{"compound": "Pbam PbZrO3(100) on I-42d CuInSe2(110)", "method": "r²SCAN+rVV10 with HSE06 band edges", "VBO (PbZrO3 − CuInSe2) [eV]": -0.819, "CBO (PbZrO3 − CuInSe2) [eV]": 1.97}
{"compound": "film of monoclinic Nb2O5 (100) on hexagonal WSe2 (0001)", "method": "r²SCAN+rVV10 with HSE06 band edges", "VBO (Nb2O5 − WSe2) [eV]": -3.13, "CBO (Nb2O5 − WSe2) [eV]": -0.438}
{"compound": "film of cubic BaF2 (110) on cubic antiperovskite Na3OCl (110)", "method": "r²SCAN+rVV10 with HSE06 band edges", "VBO (BaF2 − Na3OCl) [eV]": -3.79, "CBO (BaF2 − Na3OCl) [eV]": 1.39}
{"compound": "P4/nmm SrHCl(001) on P63/mmc MoS2(0001)", "method": "r²SCAN+rVV10 with HSE06 band edges", "VBO (SrHCl − MoS2) [eV]": -1.36, "CBO (SrHCl − MoS2) [eV]": 2.24}
{"compound": "film of orthorhombic LaOS (110) on hexagonal InN (10-10)", "method": "r²SCAN+rVV10 with HSE06 band edges", "VBO (LaOS − InN) [eV]": 0.653, "CBO (LaOS − InN) [eV]": 2.48}
{"compound": "film of cubic PbS (100) on NaCl-type NdN (100)", "method": "r²SCAN+rVV10 with HSE06 band edges", "remark": "4f levels left out", "VBO (PbS − NdN) [eV]": 0.0882, "CBO (PbS − NdN) [eV]": 0.0363}
{"compound": "film of monoclinic InTaO4 (11-1) on hexagonal CdSe (10-10)", "method": "r²SCAN+rVV10 with HSE06 band edges", "VBO (InTaO4 − CdSe) [eV]": -2.25, "CBO (InTaO4 − CdSe) [eV]": 1.66}
{"compound": "film of cubic K2Se (110) on cubic Ge (110), coincidence cell 3", "method": "r²SCAN+rVV10 with HSE06 band edges", "VBO (K2Se − Ge) [eV]": -2.34, "CBO (K2Se − Ge) [eV]": -0.0495}
{"compound": "film of rhombohedral Ga2O3 (01-12) on monoclinic TaON (100)", "method": "r²SCAN+rVV10 with HSE06 band edges", "VBO (Ga2O3 − TaON) [eV]": -1.50, "CBO (Ga2O3 − TaON) [eV]": 0.0579}
{"compound": "film of orthorhombic Ag3PS4 (110) on orthorhombic TiP2S6 (110)", "method": "r²SCAN+rVV10 with HSE06 band edges", "VBO (Ag3PS4 − TiP2S6) [eV]": 1.09, "CBO (Ag3PS4 − TiP2S6) [eV]": 1.06}
{"compound": "film of tetragonal BaWO4 (001) on tetragonal Sr2TiO4 (001)", "method": "r²SCAN+rVV10 with HSE06 band edges", "VBO (BaWO4 − Sr2TiO4) [eV]": -1.71, "CBO (BaWO4 − Sr2TiO4) [eV]": 0.968}
{"compound": "film of InSe (0001) [P63/mmc] on tetragonal AgGaSe2 (110)", "method": "r²SCAN+rVV10 with HSE06 band edges", "VBO (InSe − AgGaSe2) [eV]": 0.322, "CBO (InSe − AgGaSe2) [eV]": 0.0553}
{"compound": "film of tetragonal RbAgO (110) on tetragonal PrOI (001)", "method": "r²SCAN+rVV10 with HSE06 band edges", "remark": "4f levels left out", "VBO (RbAgO − PrOI) [eV]": 2.69, "CBO (RbAgO − PrOI) [eV]": 1.25}
{"compound": "film of β-TeO3 (01-12) on rhombohedral MgPdF6 (01-12)", "method": "r²SCAN+rVV10 with HSE06 band edges", "VBO (TeO3 − MgPdF6) [eV]": 0.216, "CBO (TeO3 − MgPdF6) [eV]": -0.874}
{"compound": "P3121 BaZnO2(10-10) on Cmcm BaZnOS(110), fit 2", "method": "r²SCAN+rVV10 with HSE06 band edges", "VBO (BaZnO2 − BaZnOS) [eV]": -1.23, "CBO (BaZnO2 − BaZnOS) [eV]": -0.625}
{"compound": "film of cubic GaAs (111)B on hexagonal BaAgP (0001)", "method": "r²SCAN+rVV10 with HSE06 band edges", "VBO (GaAs − BaAgP) [eV]": -0.180, "CBO (GaAs − BaAgP) [eV]": 0.391}
{"compound": "film of MoSi2-type OsAl2 (101) on tetragonal Si3Ge (112) [diamond structure (110)]", "method": "r²SCAN+rVV10 with HSE06 band edges", "VBO (OsAl2 − Si3Ge) [eV]": 0.165, "CBO (OsAl2 − Si3Ge) [eV]": 0.374}
{"compound": "F-43m BeSe(100) on P-421m AgYTe2(001)", "method": "r²SCAN+rVV10 with HSE06 band edges", "VBO (BeSe − AgYTe2) [eV]": -1.45, "CBO (BeSe − AgYTe2) [eV]": 0.447}
{"compound": "film of tetragonal BaWO4 (101) on monoclinic Bi2O3 (010)", "method": "r²SCAN+rVV10 with HSE06 band edges", "VBO (BaWO4 − Bi2O3) [eV]": -1.60, "CBO (BaWO4 − Bi2O3) [eV]": 1.56}
{"compound": "film of tetragonal SnF4 (001) on cubic BaSe (100)", "method": "r²SCAN+rVV10 with HSE06 band edges", "VBO (SnF4 − BaSe) [eV]": -4.89, "CBO (SnF4 − BaSe) [eV]": -2.01}
{"compound": "Pnma MoO3(100) on Fm-3m NaCl(110)", "method": "r²SCAN+rVV10 with HSE06 band edges", "VBO (MoO3 − NaCl) [eV]": -1.83, "CBO (MoO3 − NaCl) [eV]": -5.31}
{"compound": "film of tetragonal SrTiN2 (001) on sulvanite-type Cu3VSe4 (100)", "method": "r²SCAN+rVV10 with HSE06 band edges", "VBO (SrTiN2 − Cu3VSe4) [eV]": 0.828, "CBO (SrTiN2 − Cu3VSe4) [eV]": 1.05}
{"compound": "film of hexagonal K3Sb (0001) on cubic BeS (111)B", "method": "r²SCAN+rVV10 with HSE06 band edges", "VBO (K3Sb − BeS) [eV]": 2.17, "CBO (K3Sb − BeS) [eV]": -1.04}
{"compound": "P42/mnm ZnF2(100) on Fm-3m CaO(100)", "method": "r²SCAN+rVV10 with HSE06 band edges", "VBO (ZnF2 − CaO) [eV]": -4.41, "CBO (ZnF2 − CaO) [eV]": -3.57}
{"compound": "film of cubic CsF (100) on half-Heusler TmNiSb (110)", "method": "r²SCAN+rVV10 with HSE06 band edges", "remark": "4f levels left out", "VBO (CsF − TmNiSb) [eV]": -6.29, "CBO (CsF − TmNiSb) [eV]": 0.676}
{"compound": "film of cubic CaTe (100) on tetragonal Ca4As2O (001)", "method": "r²SCAN+rVV10 with HSE06 band edges", "VBO (CaTe − Ca4As2O) [eV]": -0.0251, "CBO (CaTe − Ca4As2O) [eV]": 0.139}
{"compound": "film of tetragonal Sr2TiO4 (110) on rhombohedral Al2O3 (01-12)", "method": "r²SCAN+rVV10 with HSE06 band edges", "VBO (Sr2TiO4 − Al2O3) [eV]": 0.794, "CBO (Sr2TiO4 − Al2O3) [eV]": -3.87}
{"compound": "F-43m InP(110) on I4mm BaSrTi2O6(110) [perovskite (100)]", "method": "r²SCAN+rVV10 with HSE06 band edges", "VBO (InP − BaSrTi2O6) [eV]": 1.94, "CBO (InP − BaSrTi2O6) [eV]": 0.0167}
{"compound": "film of orthorhombic LaScO3 (100) on cubic AlAs (110)", "method": "r²SCAN+rVV10 with HSE06 band edges", "VBO (LaScO3 − AlAs) [eV]": -2.99, "CBO (LaScO3 − AlAs) [eV]": 0.870}
{"compound": "film of trigonal ZrSe2 (0001) on hexagonal WS2 (0001)", "method": "r²SCAN+rVV10 with HSE06 band edges", "VBO (ZrSe2 − WS2) [eV]": -0.135, "CBO (ZrSe2 − WS2) [eV]": -0.794}
{"compound": "film of hexagonal AlN (10-10) on cubic CsAu (100)", "method": "r²SCAN+rVV10 with HSE06 band edges", "VBO (AlN − CsAu) [eV]": -1.33, "CBO (AlN − CsAu) [eV]": 3.24}
{"compound": "film of orthorhombic Rh2O3 (100) on monoclinic TaON (100)", "method": "r²SCAN+rVV10 with HSE06 band edges", "VBO (Rh2O3 − TaON) [eV]": -0.345, "CBO (Rh2O3 − TaON) [eV]": -0.860}